{"formula": "Mg6Ir2Rh", "case": "(0001) film, about 8 Å thick (on the ordered crystal's own axes), with Ag for the outermost Mg", "xc": "r2SCAN", "DOS near E_F (about ±0.2 eV) [states/eV per atom]": 0.547}
{"formula": "Ta5WMo6", "sg": "Immm, #71", "case": "(001) surface plane, 13.5 Å thin film", "xc": "HSE06", "DOS near E_F (about ±0.2 eV) [states/eV per atom]": 0.662}